* α-quartz SiO2(0001) with 9.7 geminal silanols per nm², band of the antisymmetric Hf-Cl stretch of Cl bonded to Hf (2 modes per cell) at the reacting site after the step O-H* + HfCl4 → O-HfCl3* + HCl, 1.4 nm² cell: r²SCAN+rVV10 (remark: the product may have lower forms; less sure, as it couples to atoms that were held) share of the assigned vibration in the band 59 %
* initially bare bixbyite Y2O3(111), after adsorbing 0.5 HBr per nm², 1.94 nm² cell: r²SCAN+rVV10 avg. Bader partial charge, added Br on 3 Y -0.80 e, mean Br-Y bond distance for added Br coordinated to 3 Y 3.083 Å
* decomposition of HCOOH* to CHOH* + O* over Ru(10-15) in the presence of coadsorbed cyclopentadienyl (Cp) at 1.8 nm⁻², cell cross-section 1.69 nm^2: harmonic transition-state theory on rev-vdW-DF2 (remark: this method missed its lab check on clean surfaces' barriers; any barrier to entering the layer is left out) log₁₀ of the reaction probability per gas-surface collision at 300 °C, without blocking by the layer -0.6
* AlN(10-10) surface with every topmost Al capped by one NH2 and every topmost N by one H, C atom (bonded to 3 H and Ga; C-Ga 1.98 Å) of intact adsorbed GaMe3, surface coverage 1.08 nm⁻²: HSE06 ΔSCF on r²SCAN+rVV10 geometries (remark: not checked against measurements) chemical shift ΔEb of the C 1s core level relative to C with 3 H and one Ga as bonded neighbours in an isolated Ga(CH3)3 molecule -2.20 eV
* a-InGaZnO4 with 6.9 surface OH sites per nm², band of the Ga-O stretch of OH bonded to Ga (mixed with the rock of CH3 bonded to Ga; the higher in wavenumber of 2 such; one mode per cell) at the reacting site before the step O-GaMe2* + H2O → O-GaMe(OH)* + CH4 (earlier: GaMe3 binds at O-H and loses Me as CH4), supercell cross-section 1.2 nm²: r²SCAN+rVV10 (remark: such values missed their lab check in r2SCAN+rVV10; one small patch, and a learned potential made the glass) harm. freq. 693 cm^-1
* INT1 of H2O2 oxidation of the Ge-Si bond in the SiGe cluster model Ge(SiH3)(OH)F-SiH3 in water, 3 further explicit waters, etchant at 1 mol/L, multistep oxidation; at this point: with the bond whole: B3LYP-D4/C-PCM Ge–Si distance to the leaving group 2.708 Å
* otherwise hydrogen-covered (11-20) face of 4H-SiC, reaction SiCl2(g) + CH3* → CH2(SiHCl2)* (insertion in a surface bond) at a surface Si atom, one C neighbour carrying H, 1.07 nm² slab cell: rev-vdW-DF2//r²SCAN+rVV10 (remark: not checked against measurements) reactant adsorption energy (negative if bound) -0.67 eV, reaction energy relative to the separated reactants -1.59 eV
* adsorbate-free Si(001)-(2 × 1), reaction H2O(g) → OH* + H* (dissociative adsorption) at facing atoms of two dimer rows (bare Si and bare Si), slab area 2.36 nm² per cell: RPBE//r²SCAN+rVV10 (remark: r2SCAN+rVV10 missed its lab check on barriers; a state with two lone dangling bonds may have a lower, spin-polarized form) reaction barrier with respect to the adsorbed initial state 0.79 eV, transition-state energy relative to the separated reactants 0.34 eV, backward energy barrier 2.07 eV
* (O2)_i in a-GaZnO (Ga:Zn = 1:1), adjacent to a void, where the 0 charge state is a spin-triplet O2 molecule with one O coordinated to Zn at 2.33 Å and the other to no cation, EF at the conduction band edge, with respect to gaseous O2: HSE06 (relaxed in HSE06) (remark: a learned potential made the glass; not checked against measurements, and a related check on crystals missed; without dispersion; one site in one model) formation energy of the defect in the 0 charge state 0.76 eV, formation energy of the defect in the -1 charge state -0.63 eV
* In-Ga-O in the amorphous phase (In:Ga at. ratio 2:1), O atom (bonded to 4 In; 3.99 Å from the defect) at interstitial H (charge -1; as H on metal; nearest metals In at 2.0 Å, In at 2.0 Å, Ga at 3.0 Å, Ga at 3.2 Å and In at 3.5 Å): HSE06 on r²SCAN geometries (remark: such values missed their lab check; a learned potential made the glass; usually not the lowest form at this charge; includes a lasting rearrangement of the glass) nuclear quadrupole coupling constant C_Q of ¹⁷O 2.67 MHz
* galena (PbS), Ge_S defect: r²SCAN+rVV10 Bader charge on Ge for defect charge state q = -1 -0.74 e, Bader charge on Ge for defect charge state q = -2 -0.88 e
* bare (111)-oriented palladium surface, ordered monolayer of the amine C6H7N (R-NH2 → RNH2*, R = phenyl), 4.36 × 10¹⁴ molecules/cm², 2 per cell: rev-vdW-DF2 (remark: this kind of calculation missed its lab check; r2SCAN+rVV10's magnetism here may be an artefact; such tilts were far too large; not every molecule is bonded to the surface) tail tilt ⟨θ⟩ from the surface normal 43.5 deg
* cubic ZrN (#225), helium trapped by the zirconium vacancy, 6-fold N-coordinated He, E_f(V_Zr) included, relative to He(g) and removed Zr in its elemental phase: r²SCAN (remark: not checked against measurements) dissolution energy neglecting zero-point vibrations 3.15 eV, heat of solution with zero-point correction 3.23 eV
* β-Si3N4 (0001) surface without adsorbates, surface Si atom (bonded to 3 N, and to N of the adsorbate; 0.2 Å below the adsorbate-free surface's top heavy atom; one of 2 alike) beside reacted SiMe2(NMe2)2 (split into C6H17N2Si (on N and Si) and H (on N)), surface coverage 0.67 nm⁻²: HSE06 ΔSCF on r²SCAN+rVV10 geometries (remark: its lab check passed, but had no case like this; the surface is metastable, as it has a lower form; other products may be lower) BE(Si 2p3/2) relative to E_vac of the surface prior to adsorption (single-line experimental calibration) 107.56 eV, Si 2p3/2 binding energy shift relative to the substrate peak 0.75 eV
* gas-phase proton-transfer reaction GaF3 + PH3 → Ga(PH2)F2 + HF: ωB97X-D3(BJ) entropy change from separated reactants to the transition state on the singlet potential energy surface at 298 K and 1 bar -143.6 J/(mol K), ZPE correction to the singlet barrier height measured from the isolated reactants 0.4 kJ mol⁻¹
* BHI2 adsorbed on the Mo (111) facet: RPBE//rev-vdW-DF2 (remark: the same calculation in rev-vdW-DF2 missed its lab check; some starts fell apart, so it may be short-lived) adsorption energy ΔE_ads (exothermic negative) -0.27 eV, formation energy w.r.t. HI(g) + BH3(g) + H2(g) -1.42 eV
* clean zincblende ZnS(110), etch step HF(g) → F (on 1 Zn) + H (on 1 S), with the surface's Zn-S parted (HF splitting its H-F bond, starting over Zn and S), 1.22 nm^2 surface supercell: r²SCAN+rVV10 (remark: not checked against measurements) energy barrier from the adsorbed state 0.90 eV, transition-state energy relative to the separated reactants 0.27 eV
* In-Zn-O in the amorphous phase (In:Zn at. ratio 1:5), O atom (bonded to 4 Zn at 1.91 to 2.03 Å), quenched, defect-free, sample ID 6: r²SCAN with semicore states (remark: such values missed their lab check; a learned potential made the glass) nuclear quadrupole coupling constant C_Q of ¹⁷O 2.18 MHz
* individual bismuth adatom on the surface of monolayer 1T-SnS2: transition-state theory on PBEsol (remark: the same calculation in r2SCAN+rVV10 missed its lab check on barriers; the prefactor is assumed, and may be tenfold off) jump rate per path along the easiest diffusion direction at 25 °C 9000 s⁻¹, jump rate per path along the easiest diffusion direction at 100 °C 670000 s⁻¹, jump rate per path along the easiest diffusion direction at 250 °C 1e+08 s⁻¹, jump rate per path along the easiest diffusion direction at 400 °C 1.7e+09 s⁻¹
* SiH3N(CH3)2 adsorbed on the W-precovered (18.5 nm⁻²), Si-terminated (112) surface of tetragonal WSi2, cell cross-section 1.24 nm^2: optB88-vdW//rev-vdW-DF2 (remark: the same calculation in rev-vdW-DF2 missed its lab check on clean surfaces; a pose with a barely broken bond is lower; an adsorbed state may be short-lived; it may split as it lands; the layer is metastable) adsorption energy ΔE_ads (exothermic negative) -3.78 eV
* fluorinated monoclinic ZrO2(-111) surface at a F coverage of 18.0 nm⁻², ligand transfer F* + SiCl(CH3)3 → Cl* + SiF(CH3)3, which hands Cl to a top Zr atom (originally bonded to 5 F and 3 O), 1.33 nm^2 surface supercell: rev-vdW-DF2//r²SCAN+rVV10 (remark: not checked against measurements; the starting site has a lower form; the surface is metastable, as it has a lower form) adsorption energy before reaction (negative if bound) -0.48 eV, E(adsorbed products) − E(separated reactants) -0.37 eV, reaction energy from the separated reactants to the separated products, in the surface's lowest form found 0.04 eV
* (010) facet of YF3, reaction Y* + F* + SiBr4(g) → YBr* + SiFBr3(g) at a top Y atom (originally bonded to 8 F), 1.66 nm^2 surface supercell: rev-vdW-DF2//r²SCAN+rVV10 (remark: not checked against measurements) reaction energy of the ligand uptake step -0.33 eV
* ring-closed CH(CH2CH3)CH2CH2CH2CH2 adsorbed on the aluminum-terminated (100) face of NiAl: r²SCAN+rVV10//rev-vdW-DF2 (remark: the same calculation in rev-vdW-DF2 missed its lab check on binding energies) harmonic Gibbs free energy of adsorption at 10 Pa and 200 °C 0.67 eV, harmonic Gibbs free energy of adsorption at 10 Pa and 300 °C 0.92 eV, harmonic Gibbs free energy of adsorption at 10 Pa and 400 °C 1.17 eV
* Ta in place of one Co atom in the top plane of the Co/Si-terminated CoSi2(110) surface: r²SCAN+rVV10 on rescaled rev-vdW-DF2 geometries (remark: the same calculation in rev-vdW-DF2 missed its lab check on pure metals) formation energy of substitutional Ta on the Co site, referenced to solid Ta and ferromagnetic solid Co 1.21 eV
* hexagonal La2O3 (#164), Mn_La defect, charge +1, spin 3/2, about Cs symmetry, nucleus: La with 7 O at 2.36 to 2.70 Å, 3.95 Å from the atom with the most spin, mean of 2 alike: PBEsol on HSE06 geometries (remark: this charge is never the stable one) spin density integrated over the atom's Voronoi cell 0.002 electrons
* hydroxylated α-Al2O3(0001) (5.1 terminal OH nm⁻², 5.1 bridging OH nm⁻²), reaction O-H* + GaMe3 → O-GaMe2* + CH4 (first ligand exchange), slab area 1.37 nm² per cell: rev-vdW-DF2//r²SCAN+rVV10 (remark: not checked against measurements; includes a rearrangement after desorption) gaseous product desorption energy -0.05 eV
* Ga-Zn-O in the amorphous phase (Ga:Zn at. ratio 2:1), O atom (bonded to 3 Ga at 1.83 to 1.96 Å), quenched, defect-free, sample ID 6: LAK on r²SCAN geometries (remark: such values missed their lab check; a learned potential made the glass) nuclear quadrupole coupling constant C_Q of ¹⁷O 5.17 MHz
* amorphous In-Ga-Zn-O (In:Ga:Zn = 1:3:6), O atom (bonded to 1 In, 1 Ga and 1 Zn; 3.47 Å from the defect) at an O vacancy (charge +2; the missing O was bonded to 1 In and 3 Zn; nearest metals Zn at 2.2 Å, Zn at 2.2 Å, Zn at 2.3 Å, In at 2.4 Å and Zn at 3.0 Å): r²SCAN (remark: such values missed their lab check; a learned potential made the glass; includes a lasting rearrangement of the glass) nuclear quadrupole coupling constant C_Q of ¹⁷O 2.95 MHz, η (EFG) 0.87
* zinc-blende GaP (F-43m), Os on Ga's site, net spin 2 μB at charge -1 and 3 μB at charge -2: r²SCAN (remark: the spin is unsure; such barriers missed their lab check, and real ones can be far lower) classical electron trapping barrier from configuration-coordinate potential energy curves, defect charge -1 before capture 0.00 eV, Marcus-theory energy barrier to electron capture, initial charge -1 0.00 eV
* alpha-SnO, Vac_Sn–H_i center, charge -1, C1 but nearly Cs symmetry, local vibrational mode: the highest of 3, mainly a stretch of O-H: r²SCAN deuterium isotopic shift Δν in the harmonic approximation (D substituted for the defect H) -994.0 cm^-1, ratio of harmonic wavenumbers before and after replacing the H atom in the defect with deuterium 1.374, ¹⁶O → ¹⁸O isotope shift of the harmonic frequency for an O atom 0.97 Å from the defect H atom -11.7 cm^-1
* NH3-assisted hydrolysis of the Ge–Si bond in the SiGe cluster model GeH(SiH3)2-SiH3 in aqueous solution, 1 M etchant, +3 explicit H2O, direct reaction, no adduct formed: ωB97M-V/SMD//B3LYP-D4 (remark: this method missed its lab check; ωB97M-V's barriers for Ge and SiGe are far above those from measured etch rates) maximum Gibbs energy rise from the reactants or any minimum to a later transition state at 25 °C 178.2 kJ mol⁻¹, log10 of the reaction rate per bond in 1/s from the Eyring equation at 25 °C with 1 M etchant -18.4, log k2 (Eyring, per bond, k2 in M⁻¹ s⁻¹, 25 °C, infinite dilution) -18.4
* dissociation of adsorbed Ir(CH2CHCH2)(CO)3 into adsorbed Ir(CH2CHCH)(CO)3 and H on Ir(111): harmonic transition-state theory on rev-vdW-DF2 (remark: this method missed its lab check on barriers; the barrier may be far too high, as the path may not begin at the reactant's lowest pose; it probably has a faster way to split) lg(k_rev/s⁻¹) at 300 °C, site-normalised, unit coverages 7.4, log10 of the reaction probability per gas-surface collision at 300 °C 0.0